DFT results

r2SCAN meta-GGA predicts that the (31-44) TB in hcp-Zr (remark: a lower structure may exist; may depend on the cell's size) has a shortest Zr–Zr interatomic distance of 2.80 Å.